DFT results

* cubic ordered Mg<sub>0.25</sub>Zn<sub>0.75</sub>S (P-43m, no. 215), -3% equibiaxial strain in (001): OFR2 energy difference ΔE with respect to the unstrained lattice 9.963 meV per atom, half-trace of the in-plane stress tensor (compression negative) -2.714 GPa
* orthorhombic Rb<sub>2</sub>In<sub>4</sub>IClBr<sub>4</sub> (Cmmm, no. 65): LDA heat of formation -1.13 eV atom⁻¹
* tetragonal ZrNi<sub>6</sub>Al (P4/mmm, no. 123), (110) in-plane biaxial strain of +3%, no out-of-plane cell relaxation: MACE-MPA-0 (machine-learned potential) energy difference ΔE with respect to the unstrained lattice 26.08 meV per atom, half-trace of the in-plane stress tensor (compression negative) 10.60 GPa
* trigonal MgCd<sub>7</sub>SSe<sub>7</sub> (P3m1, no. 156): r2SCAN lowest zone-center optical phonon frequency (negative if imaginary) 17.68 1/cm, direction-averaged lattice contribution to the thermal conductivity at 300 K 5.123 W/mK, basal-plane (⊥ c) lattice thermal conductivity at T = 300 K 5.739 W/mK, κ<sub>ph</sub> ∥ c at 300 K 3.892 W/mK, lattice thermal conductivity (κ<sub>xx</sub> + κ<sub>yy</sub> + κ<sub>zz</sub>)/3 at 300 K with one isotope per element 5.247 W/mK